Simulation summary

Mg2Pd4Pt2B (I4/mmm); r2SCAN; average Bader volume of Mg 5.5 Å^3; average Bader volume of Pd 18.0 Å^3; average Bader volume of Pt 21.2 Å^3; average Bader volume of B 5.3 Å^3